the O-site N dopant in low-density a-InGaZnO4 (4.75 g/cc) (O site with bonds of 1.88 Å to Ga, 2.01 Å to Zn, and 2.26 and 2.45 Å to In before substitution) was studied in DD-PBE0 (remark: a learned potential made the glass; not checked against measurements, and a related check on crystals missed; a single hole may be bound too weakly; one site in one model), where its U_eff equals -0.56 eV.